When GeHfO<sub>8</sub>Si<sub>2</sub> (space group Cm) is calculated with DFT (PBE), the atomic volume is 10.7 A^3/atom.

We ran DFT (PBE) on Hf<sub>2</sub>Se<sub>10</sub>Zr<sub>3</sub> (space group C2/m) and found that its atomic volume is 22.3 A^3/atom.